Simulation summary

antimony(III) telluride in No. 71, (010) slab, 6.2 Å film
functional: LDA
remark: doubtful: it includes the strain energy of another functional's geometry
surface energy: 0.38 J/m²

NaAgO in No. 139, (110) slab, 6.6 Å film
functional: PBEsol
surface energy: 0.33 J/m²

MoPt<sub>2</sub> in No. 71, (001) slab, 16.5 Å film
functional: PBE
remark: doubtful: it includes the strain energy of another functional's geometry
surface energy: 2.24 J/m²

MgNiO<sub>2</sub> in No. 166, (11-20) slab, 4.5 Å film
functional: MACE-MPA-0 (machine-learned potential)
surface energy: 1.95 J/m²

Si<sub>4</sub>C<sub>3</sub>Ge in No. 8, (010) slab, 6.4 Å film
functional: CHGNet 0.3.0 (machine-learned potential)
surface energy: 1.16 J/m²

PdNiSi<sub>2</sub> in No. 31, (010) slab, 16.1 Å film
functional: PET-OMAD-S (machine-learned potential)
surface energy: 1.77 J/m²

alpha-zirconium monosilicide in No. 62, (010) slab, 7.5 Å film
functional: PET-OMAD-S (machine-learned potential)
surface energy: 1.98 J/m²

CoNiSi<sub>2</sub> in No. 31, (100) slab, 9.5 Å film
functional: PET-OMat-S (machine-learned potential)
surface energy: 1.91 J/m²

ZrTiSi<sub>2</sub> in No. 31, (100) slab, 7.4 Å film
functional: PBEsol
surface energy: 2.09 J/m²

HfMoN<sub>2</sub> in No. 187, (11-20) slab, 4.4 Å film
functional: LDA
remark: doubtful: it includes the strain energy of another functional's geometry
surface energy: 2.85 J/m²

Mn<sub>2</sub>Fe<sub>3</sub> in No. 12, (001) slab, 8.8 Å film
functional: MEAM (force field)
surface energy: 2.06 J/m²

LN in No. 15, (001) slab, 14.7 Å film
functional: PBEsol
surface energy: 2.28 J/m²